Simulation summary

When the reaction Si-C + H2O → Si-OH + H-C of one molecule with one Si-C bond in hydrogenated amorphous silicon carbonitride (SiCN:H) with 39% H (modelled as Si36N22C28H54) (at one 1.92 Å bond picked for a low transition state, with the attacked Si bonded to 2 N and 2 C, and the leaving C to 1 H and 3 Si at angles of 93°, 102° and 146° to the bond, in the product) is calculated with r2SCAN+rVV10 (remark: the glass is a bond-switching model), the Bader effective charge of the Si being attacked is 3.00 e, the partial charge (Bader) on the leaving C is -1.56 e, the Bader effective charge of the O atom originating from the molecule is -1.44 e and the Bader charge on the transferred H atom is 0.12 e.